Simulation summary

compound, space group, case, functional, remark, mean electron mass [m_e], experimental value
MoWS2Se2, "P-6m2, hexagonal", (0001) in-plane biaxial strain of +0.75%, PBE+D3(BJ), doubtful, 0.43, -
rutile stannic oxide, -, -, DFT-PBEsol, -, 0.16, electron mass = 0.24 m_e (rutile)
aluminium arsenate, "P3121, trigonal", (0001) in-plane biaxial strain of +1.5%, DFT-PBEsol, -, 0.51, -
InGaAlAs3, Cm, Cm order with 57% unlike pairs, DFT (LDA), -, 0.04, -
MnI2, C2/m, -, rev-vdW-DF2, doubtful, 1.38, -
Sc2GeSb2Se7, "P-3m1, trigonal", (0001) in-plane biaxial strain of -0.75%, DFT (LDA), doubtful, 0.28, -
Al4P3As, Amm2, -, WC, -, 0.30, -
SnZnO2, "P3m1, trigonal", -, DFT-r2SCAN, -, 0.60, -
monoclinic HfO2, P21/c, +1.2% biaxial strain in the (001) plane, DFT-PBEsol, -, 1.32, -
YAl6InN8, "C2/m, monoclinic", at 12 GPa, DFT-PBE, -, 0.35, -
NaLiNb2O6, "R3, rhombohedral", -, DFT-PBE, "doubtful: the k-points may have missed a band edge, or a crossing of bands", 1.28, -
Sc4Ga3AlN8, "P3m1, trigonal", -, DFT-PBEsol, -, 0.29, -
GeSiS2Se2, C2, "+1% uniaxial strain along [001], other dimensions held", DFT-PBEsol, -, 0.56, -
Al5P4As, "I-4, tetragonal", -, DFT-PBEsol, doubtful, 0.32, -
KScZr2O6, "Pmm2, orthorhombic", at 3 GPa, vdW-DF2, -, 1.02, -
Ge3SiO8, "P2/m, monoclinic", (010) in-plane biaxial strain of +0.8%, DFT-PBEsol, -, 0.28, -
NaLiH2, "P4/mmm, tetragonal", (001) in-plane biaxial strain of -1%, DFT-PBEsol, doubtful, 0.45, -
InSc2AlO6, "R3, rhombohedral", -, DFT-PBEsol, -, 0.45, -
CdPbSi2O7, "C2, monoclinic", -, revPBE, -, 0.35, -
W2MoS6, "P3m1, trigonal", -, rVV10, -, 0.72, -
SiSn, "P63mc, hexagonal", -, DFT (LDA), -, 0.12, -
Zr3TiO8, Amm2, "-1.5% uniaxial strain along [100], other dimensions held", optB88-vdW, doubtful, 2.38, -
Cd3ZnSSe3, "Cm, monoclinic", (001) in-plane biaxial strain of +3%, DFT-PBE, -, 0.07, -
InGaN2, "P3m1, trigonal", "uniaxial strain ∥ [0001]: +1%, transverse dimensions constant", revPBE, doubtful: the gap is so narrow that the bands may be inverted, 0.05, -
matlockite (PbFCl), P4/nmm, "+3% biaxial strain in the (001) plane, other dimensions held", WC, -, 0.47, -
Ge2NBr, "Pmn21, orthorhombic", lattice fixed to that of Ge2NCl, DFT (LDA), doubtful: the gap is so narrow that the bands may be inverted, 0.27, -
barium zinc fluoride, "Cmc21, orthorhombic", -, DFT-PBEsol, -, 0.52, -
In2AlGaO6, "Cm, monoclinic", "+1.5% (001) biaxial strain, out-of-plane dimension fixed", DFT-PBEsol, -, 0.24, -
BaSrZr2O6, "Fm-3m, cubic", (001) in-plane biaxial strain of -0.8%, DFT (LDA), -, 0.47, -
germanium monosulfide, -, two-dimensional crystal, DFT (LDA), -, 0.17, -
YScInN3, "Cm, monoclinic", -, mBJ, -, 0.47, -
BaSrTiPbO6, "Pmm2, orthorhombic", -, PBE+rVV10L, -, 0.52, -